{"formula": "NdLi5B16O28", "sg": "P1", "xc": "r2SCAN", "mean atomic volume [Å3/atom]": 10}
{"formula": "Sn2MgCaP4", "sg": "I-4", "xc": "r2SCAN", "net magnetization [μ_B/atom]": 0.0}
{"formula": "AgBa2LiO4", "sg": "I4/mmm", "xc": "r²SCAN+rVV10", "net magnetization [μ_B/atom]": 0.0}
{"formula": "Pt2LuTe6", "sg": "P-3m1", "case": "element: Te", "xc": "r2SCAN", "average Te 3d5/2 screening shift [eV]": 0.25}